Crystal	Space group	Case	Theory	Remark	Result
tetragonal Y$_{2}$CdGe$_{2}$	P4/mbm	-	optPBE-vdW	-	average DOS within approximately ±0.4 eV of the Fermi level 0.319 states/eV per atom
trigonal La$_{3}$As$_{2}$S	P-3m1	-	DFT-r2SCAN	-	ΔE$_{f}$ -2.1 eV per atom
triclinic Zr$_{7}$As$_{4}$	P-1	phosphorus on the arsenic site (PAs) (site 4 of 4), 1 in 16	DFT (LDA)	doubtful: it includes the strain energy of another functional's geometry	energy of substitution -0.4 eV
monoclinic LaAuO$_{3}$	P2$_{1}$/m	-	SevenNet-l3i5 (machine-learned potential)	-	K$_{0}$ 92 GPa
orthorhombic Ti$_{2}$VPt	Ama2	-	DFT-PBEsol	-	mean atomic volume 15 Å³/atom
rhombohedral GaAl$_{4}$AsSb$_{4}$	R3m	(11-20) facet, 6.4 Å film	r²SCAN+D3(BJ)	-	VBM depth below vacuum 5.2 eV
trigonal Ta$_{2}$NbFe$_{8}$Ga	P3m1	neutral vacancy on the iron sublattice (VFe) (site 4 of 4), 36-atom cell, from the pure elements	DFT-r2SCAN	doubtful: the cells may be in different spin or electronic states, so their differences needn't come from the stated change	defect formation enthalpy ΔH$_{f}$ -0.4 eV
orthorhombic ScTi$_{7}$In$_{2}$C$_{4}$P$_{2}$	Aem2	far pair	DFT-PBEsol	-	average DOS within approximately ±0.4 eV of the Fermi level 0.525 states/eV per atom
NbAu2Zn3	P4/mmm	-	r²SCAN+SOC	-	average DOS within approximately ±0.2 eV of the Fermi level 0.403 states/eV per atom
tetragonal Ca$_{4}$MgAg$_{3}$	P4/mmm	neutral vacancy on the calcium sublattice (VCa), 32-atom cell	r²SCAN+SOC	-	average DOS within approximately ±0.4 eV of the Fermi level 0.655 states/eV per atom
monoclinic Cd$_{2}$HgS$_{3}$	Cm	neutral vacancy on the sulfur sublattice (VS) (site 4 of 6), 36-atom cell	M11	-	theoretical widest band gap in the vicinity of the Fermi level 6.841 eV; theoretical HOMO-LUMO energy gap ΔE$_{HL}$ 6.841 eV
Hf3TiN4	C2/m	neutral Hf vacancy (site 3 of 4), 48-atom cell	DFT-r2SCAN	-	average outward displacement of the defect's nearest neighbors 0.057 Å; largest atomic shift in the host crystal 0.146 Å
monoclinic Zr$_{4}$PtCu	P2/m	-	MACE-MPA-0 (machine-learned potential)	-	mean atomic volume 20 Å³/atom
Pb2SeTe	Pmn21	(100) surface, 11.4 Å film	WC	-	EA 4.1 eV
tetragonal YRu$_{2}$Zn$_{2}$C	P4/mmm	neutral vacancy on the yttrium sublattice (VY), 24-atom cell	DFT-r2SCAN	-	largest atomic shift in the host crystal 0.204 Å
BeZn6S4Te3	Cm	neutral Zn vacancy (site 2 of 6), 28-atom cell, from the pure elements	DFT-PBEsol	-	defect formation enthalpy ΔH$_{f}$ 2.2 eV